Computed values

## amorphous phase of As2Se3, one HF molecule, transition state at a single cell's bottleneck: centre to nearest atom of the empty glass 2.19 Å, shortest guest–glass separation H···Se 2.60 Å
r2SCAN+rVV10 results
remark: a learned potential made the glass; the gas only turns or shifts at the saddle; a lower path may be missing
Bader charge q_mol of the molecule: -0.07 e
intramolecular bond length: 0.949 angstrom
maximum atomic displacement of the glass: 1.02 angstrom
E_strain (glass): 0.33 eV

## amorphous InGaZnO_x (In/Ga/Zn molar ratio 2/1/3), 12 Ga atoms, pristine, quenched model 6
DFT (r2SCAN) results
remark: such values missed their lab check; a learned potential made the glass
mean absolute ⁷¹Ga quadrupolar coupling constant C_Q over all sites: 15.1 MHz
mean gallium-71 quadrupolar coupling magnitude C_Q for the 8 atoms with 4 oxygen nearest neighbours: 15.4 MHz
mean gallium-71 quadrupolar coupling magnitude C_Q for the 4 atoms with 5 oxygen nearest neighbours: 14.4 MHz

## the reactant complex of the gas-phase abstraction SiH(N(CH3)2)3 + Cl → Si(N(CH3)2)3 + HCl, doublet
PW6B95-D3(BJ)//ωB97X-D3(BJ) results
remark: not checked against measurements
relative enthalpy at 298 K (vs. separated reactants): -96.6 kJ mol⁻¹

## α-cristobalite SiO2(101) with a single-silanol density of 4.9 nm⁻², band of the rock of OH2 bonded to La (mixed with the wag of OH2 bonded to La; one mode per cell) at the reacting site before the step La-O-H* + HfCl4 → La-O-HfCl3* + HCl (earlier: LaCp3 binds at O-H and loses Cp as CpH, then H2O replaces the grafted group's Cp with OH, releasing CpH (twice)), cell covering 1.6 square nanometres
r2SCAN+rVV10 results
remark: such values missed their lab check in r2SCAN+rVV10; other bonds also changed, which the equation doesn't show; less sure, as it couples to atoms that were held
harmonic wavenumber: 597 1/cm
ν̃_harm with H replaced by ²H: 435 1/cm

## the reaction SiH2CH3* → CH3* + SiH2* on Si/Ti-terminated C54-TiSi2(131) (axes a < b < c)
harmonic transition-state theory on rev-vdW-DF2 results
remark: this method missed its lab check on barriers; the saddle has no imaginary mode on a rigid slab
log10 of the forward rate coefficient in s⁻¹ at 200 °C: 7.4
log10 of the forward rate coefficient in s⁻¹ at 300 °C: 8.4
log10 of the forward rate coefficient in s⁻¹ at 400 °C: 9.0
log10 of the reverse rate constant in s⁻¹ at 300 °C, per site at unit coverages: 9.8

## C in Fd-3m, Al on C's site next to a vacancy of C, charge 0, spin 1/2, about Cs symmetry, nucleus: Al with 6 C at 1.98 to 2.06 Å, part of the defect, 2.06 Å from the atom with the most spin
DD-PBE0 on HSE06 geometries results
quadrupole coupling constant C_Q(²⁷Al): 2.82 MHz
spin-up minus spin-down electron count in the atom's Voronoi cell: 0.022 electrons

## amorphous InGaZnO_x (In/Ga/Zn molar ratio 2/3/1), Ga atom (bonded to 5 O; 3.95 Å from the defect) at an O vacancy (charge 0; the missing O was bonded to 1 In, 1 Ga and 1 Zn; nearest metals In at 1.8 Å, Ga at 2.0 Å, Zn at 2.2 Å, In at 3.3 Å and In at 3.5 Å)
HSE06 on r2SCAN geometries results
remark: such values missed their lab check; a learned potential made the glass; includes a lasting rearrangement of the glass; the sign means little, as η is near 1
NQCC C_Q for Ga-71: -14.3 MHz

## α-Al2O3(0001) (hydroxylated, bridging OH: 15.3 nm⁻²), band of the O-H stretch of hydrogen-bonded OH bonded to two Al (one mode per cell) at the reacting site after the step O-H* + HfCl4 → O-HfCl3* + HCl, cell covering 1.4 square nanometres
rev-vdW-DF2 results
remark: such values missed their lab check in r2SCAN+rVV10; the product may have lower forms
harmonic wavenumber: 3559 1/cm

## added fluorine atom in amorphous Ru80P20, single supercell, lowest-energy position, d(Ru) = 2.17, 2.25, 2.45, 2.47 Å
DFT (r2SCAN) results
remark: a most stable site has a host atom moved to another place, and a lower one may have been missed; a learned potential made the glass
fluorine vibrational wavenumber in the fixed host (lowest of three modes): 207 1/cm
intermediate of the three vibrational eigenfrequencies of the F atom in a static host: 213 1/cm
highest of the three F vibrational frequencies with host atoms fixed: 292 1/cm

## free-standing (001) slab of polar orthorhombic (Pca21) Hf0.5Zr0.5O2 with 6 cation layers, c polar axis, Hf and Zr ordered in alternate planes, 1×2 lateral cell, 2 pairs of OH⁻ (positive face) and H⁺ (negative face), 1 Ca at Hf sites plus 1 O vacancy per 53 Å² cell, dopants in the surface cation layer of the positive face
LDA on r2SCAN+rVV10 geometries results
remark: not checked against measurements; includes a lasting rearrangement of the host; sensitive to the arrangement of H
doping-induced shift of the vacuum level at the positive polar face relative to that at the negative polar face: 0.78 eV

## pristine Mo(110), gain peak (mostly the symmetric C-H stretch of CH3 bonded to Al) in the infrared difference spectrum (after less before, reacting groups only, field normal to the surface, 20 cm-1 line width) of the step AlMe3 → AlMe2* + Me*, cell covering 1.1 square nanometres
r2SCAN+rVV10 results
remark: such values missed their lab check in r2SCAN+rVV10; the product may have lower forms
harmonic wavenumber: 2999 1/cm

## interstitial Mn inside the layer in free-standing monolayer 2H-MoSe2
dielectric-dependent range-separated hybrid r2SCAN results
remark: the same atoms are lower as another defect; such values missed their lab check
E(+/0) - E_VBM: 0.90 eV
E_CBM - E(+/0): 1.53 eV
CTL (+1/0) w.r.t. vacuum: -5.08 eV
E(0/−) - E_VBM: 1.98 eV
E_CBM - E(0/−): 0.46 eV
CTL (0/-1) w.r.t. vacuum: -4.01 eV